DFT results

AlAu4Ti (space group #65) / r2SCAN meta-GGA / real part of the dielectric constant at a wavelength of 633 nm 2.3 / imaginary part of the dielectric constant at a wavelength of 633 nm 25
In2Ni2Ca3 (space group #57) / r2SCAN meta-GGA / mean Bader basin volume V_Bader of Ca 15.7 Å³ / mean Bader basin volume V_Bader of Ni 23.8 Å³ / mean Bader basin volume V_Bader of In 35.3 Å³
Ti8CN2 (space group #12) / r2SCAN meta-GGA / net magnetic moment μ 0.0 μ_B/atom
SrPdAuAl2 (space group P4/nmm) / r2SCAN meta-GGA / reflectivity (450 nm) 61 % / reflectivity (550 nm) 65 % / reflectivity (633 nm) 63 % / reflectivity (650 nm) 62 %
Y5In4Al (space group P4/mmm) / r2SCAN meta-GGA / interband contribution to ε_2 at 3 eV 12 / interband contribution to ε_2 at 5 eV 5.3
NiWB (space group #62) / r2SCAN meta-GGA / density of states at the Fermi level 0.55 per eV per atom
calcium hexaborate (space group #14) / r²SCAN shifted to the HSE06 gap / static refractive index n(0) 1.59 / electronic contribution to the dielectric constant 2.51 / RI at 589 nm 1.60 / long-wavelength birefringence 0.036 / optical birefringence at 589 nm 0.037 / constringence 84
Zn2Ir2W (space group #65) / r2SCAN meta-GGA / interband contribution to ε_2 at 0.5 eV 32 / interband contribution to ε_2 at 0.75 eV 24 / interband contribution to ε_2 at 1 eV 22 / interband contribution to ε_2 at 1.25 eV 30 / interband contribution to ε_2 at 1.5 eV 34 / interband contribution to ε_2 at 2 eV 28
ZrFr2Te3O12 (space group #166) / r²SCAN shifted to the HSE06 gap / static refractive index n(0) 1.90 / electronic contribution to the dielectric constant 3.60 / RI at 589 nm 1.94 / long-wavelength birefringence 0.045 / optical birefringence at 589 nm 0.051 / constringence 32
Al4CoSc (space group #51) / r2SCAN meta-GGA / average net Bader charge per Sc atom 1.46 e / average net Bader charge per Co atom -4.70 e / average net Bader charge per Al atom 0.81 e
UTl4O5 (space group #87) / r2SCAN meta-GGA / stiffness coefficient c11 57.7 GPa / stiffness coefficient c12 17.5 GPa / stiffness coefficient c13 38.7 GPa / stiffness coefficient c33 97.2 GPa / stiffness coefficient c44 26.3 GPa / stiffness coefficient c66 13.0 GPa
CuPt6Co5 (space group #65) / r2SCAN meta-GGA / Co 3d projected DOS at the Fermi level (states/eV per Co atom) 0.92 / Pt 5d projected DOS at the Fermi level (states/eV per Pt atom) 0.34 / Cu 3d projected DOS at the Fermi level (states/eV per Cu atom) 0.24
alunite (KAl3S2O14H6) / GW (G0W0@r²SCAN) / calculated band gap 9.7 eV
RuMnTi2 (space group #225) / r2SCAN meta-GGA / Ti 3d PDOS per atom integrated over occupied states 2.9 / DOS-weighted average of E − E_F over occupied Ti 3d states -2.01 eV / Mn 3d PDOS per atom integrated over occupied states 5.9 / DOS-weighted average of E − E_F over occupied Mn 3d states -1.65 eV / Ru 4d PDOS per atom integrated over occupied states 7.4 / DOS-weighted average of E − E_F over occupied Ru 4d states -2.85 eV
Cs6OS2 (space group P21/c) / r²SCAN+rVV10 shifted to the HSE06 gap / refractive index at 589 nm in a direction 10° from the a axis 2.10 / RI at 589 nm (along b) 2.11 / RI at 589 nm (45° from the c axis) 2.12
Li3ScBr6 (space group C2) / r²SCAN+rVV10 / EFG tensor eigenvalue V_zz for Sc -0.41 ×10²¹ V/m² / scandium electric field gradient (EFG) asymmetry parameter 0.19 / abs(C_Q) for Sc 2.17 MHz / max. NQR freq. (Sc) 0.463 MHz